{"formula": "W3MoTe8", "sg": "P-6m2", "xc": "rev-vdW-DF2", "volume [Å³ per atom]": 25}